Simulation summary

- organosilicate glass (SiCOH) with two methyl groups to three Si (modelled as Si27C18O45H54), reaction Si-CH3 + H2 → Si-H + CH4 of one molecule with one Si-CH3 bond, at one 1.83 Å bond picked as typical, with the attacked Si bonded to 3 O and 1 C, and the leaving C to 3 H and 1 Si at angles of 109°, 110° and 113° to the bond: r²SCAN+rVV10 (remark: barely checked against measurements; the glass is a bond-switching model; other bonds change too; probably about 0.2 eV too low, to judge by coupled cluster on molecules) ΔE‡ (relative to the separated gas molecule and glass) 2.99 eV, reaction barrier measured from the molecule's most stable state beside the bond 3.08 eV
- Cu (111), bare, reaction HfCl4 → HfCl3* + Cl* at a full inhibitor layer of 1,3-dimethylimidazol-2-ylidene (bound by IMe → C5H7N2* + ½ H2; 3.4 per nm²), less one molecule per cell,, cell footprint 1.48 nm²: rev-vdW-DF2//r²SCAN+rVV10 (remark: not checked against measurements; the inhibitors move aside, over an unknown barrier) transition-state energy referenced to the reactants at infinite separation -0.34 eV, reaction barrier from the adsorbed state 0.40 eV, shift of the transition-state energy by the inhibitor, inhibited less uninhibited surface, each at its best site 0.30 eV, energy of the adsorbed products relative to the separated reactants -0.73 eV
- non-crystalline Al₂SiO₅, reaction Si-O + H2O → Si-OH + H-O of one molecule with one Si-O bond, attack at the Si of one SiO4 unit, 1.6 Å bond taken as typical, leaving O shared by 2 Si with a bridging angle of 137°: PBE0-D3(BJ) on r²SCAN+rVV10 geometries (remark: barely checked against measurements; a learned potential made the glass; other bonds change too; probably about 0.2 eV too low, to judge by coupled cluster on molecules; the search is unsure in glasses with a metal; the attacked bond doesn't fully break; a higher saddle may lie on the way) ΔE‡ (relative to the separated gas molecule and glass) 1.66 eV
- bare Mo(110), reaction Mo(NMe2)4 → C8H23MoN4* + H* (by C-H scission; Mo(NMe2)4 = tetrakis(dimethylamido)molybdenum) at a full inhibitor layer of aniline (bound by aniline → C6H6N* + ½ H2; 2.6 per nm²), less one molecule per cell,, 1.54 nm² cell: rev-vdW-DF2//r²SCAN+rVV10 (remark: not checked against measurements) transition-state energy referenced to the reactants at infinite separation -0.24 eV, shift of the transition-state energy by the inhibitor, inhibited less uninhibited surface, each at its best site 3.30 eV, energy of the adsorbed products relative to the separated reactants -1.29 eV